First-principles data

* near-interface V_O at Si(001)/SiO2, interface model 3, 0.1 Å into the amorphous SiO2 from interface 1, total charge 0, reaction: Si-Si + H2O → Si-OH + H-Si: HISS (remark: one path at one site in one model; not checked against measurements) forward barrier 1.89 eV, reverse barrier 2.70 eV, reaction energy (final less initial state) -0.81 eV